At the ωB97M-V//ωB97X-D3(BJ) level, the pre-reaction complex of the gas-phase oxidative addition RhCl(PF3) + NH3 → RhH(NH2)Cl(PF3) (triplet) (remark: not checked against measurements) shows an enthalpy change from the free reactants at 298 K of -91.5 kJ/mol. At the binary-encounter-Bethe (BEB) theory on Hartree-Fock orbitals with an ωB97M-V threshold level, gaseous Rh(C5Me5)(CO)2 (name: dicarbonyl(pentamethylcyclopentadienyl)rhodium) (remark: not checked against measurements; Hartree-Fock's electronic state may differ from DFT's) shows a maximum total electron ionization cross section σ_max of 33.1 Å² and an E(σ_max) for electron-impact ionization of 80 eV. At the transition-state theory on r2SCAN+rVV10 level, the reaction [C2H3O2]* + MoF6 → F* + [C2H3O2]MoF5* at a full inhibitor layer of acetic acid (bound by AcOH → C2H3O2* + ½ H2; 5.6 per nm²) on bare TiN(100) surface (1.78 nm² cell, gas at 10 Pa) (remark: not checked against measurements; each molecule is taken to wait as the bound ion; from a constrained structure, not a true saddle; the adsorbed precursor is ionized, so this holds only at about one per cell; the product can fall back, so it assumes a further step that takes 1 s; with estimated vibrations) shows a lg(r_net / s⁻¹) per site, competing pathways excluded, T = 250 °C of -2.2, a lg(r_net / s⁻¹) per site, competing pathways excluded, T = 400 °C of -2.1 and a lg(r_net / s⁻¹) per site, competing pathways excluded, T = 550 °C of -2.8. At the r2SCAN ΔSCF level, the O atom (of those within 4 Å) whose 1s level changes most at interstitial H (charge -1) in low-density amorphous InGaZnO4 (4.75 g/cm³) (remark: not checked against measurements; a learned potential made the glass; without the cell's charged background, about 0.2 eV higher per unit of positive charge; some sites aren't minima in HSE06; some sites include a lasting rearrangement of the glass; most sites probably have a lower form) shows an O 1s BE shift vs. the defect-free film's O mean (average of 32 sites) of -0.44 eV, an O 1s core-level binding energy shift relative to the O average in the defect-free film (minimum over 32 sites) of -1.26 eV, an O 1s core-level binding energy shift relative to the O average in the defect-free film (maximum over 32 sites) of 0.70 eV, an average O 1s binding energy of the 3 sites bonded to 2 Ga and 1 Zn minus the average for O in the defect-free film of 0.07 eV, an average O 1s binding energy of the 3 sites bonded to 2 In and 1 Ga minus the average for O in the defect-free film of -0.53 eV and an average O 1s binding energy of the 3 sites bonded to 2 In and 2 Ga minus the average for O in the defect-free film of 0.17 eV. According to r2SCAN+rVV10 with PBEsol's Born charges and ε∞, anatase TiO2 with 2 Al for Ti and 1 Mo for Ti in 16 formula units (lowest arrangement found, stress-free, space group P-4m2, the ideal anatase cell's axes a ≤ b, single domain at 0 K and fixed strain) (remark: this method missed its lab check) has a mean zero-frequency dielectric permittivity ε(0) of 37.8, a static relative permittivity along the a axis of 44.0, a static permittivity ε_b of 44.0 and a static dielectric constant along c of 25.5. At the ωB97X-D3(BJ) level, gaseous CF3CF2CH3⁺ (doublet, cation of: 1,1,1,2,2-pentafluoropropane) shows a Hirshfeld partial charge on the CH3 unit of 0.24 e, a q_min (Hirshfeld, one C atom without attached H) of 0.24 e, a highest Hirshfeld charge among C atoms not bonded to H of 0.32 e, a Hirshfeld charge on each F atom of 0.04 e, an unpaired spin population on the CH3 group from Hirshfeld analysis of 0.08 and a lowest Hirshfeld spin population on one C atom that bears no H of 0.20. At the PBEsol on r2SCAN geometries level, La substituting for Ru in amorphous Ru50Ta50 (mean over sites) (remark: not checked against measurements; a learned potential made the glass; only 2 sites gave a value) shows an E_sub (vs. bulk La and bulk Ru) of 2.75 eV. At the DFT (r2SCAN) level, a Zn atom (bonded to 4 O at 1.90 to 2.17 Å) in amorphous In-Ga-Zn oxide (In:Ga:Zn = 1:3:2) (defect-free, quenched sample 7) (remark: such values missed their lab check; a learned potential made the glass) shows a ⁶⁷Zn quadrupole coupling constant (C_Q) of -28.5 MHz and an electric field gradient asymmetry parameter of 0.45.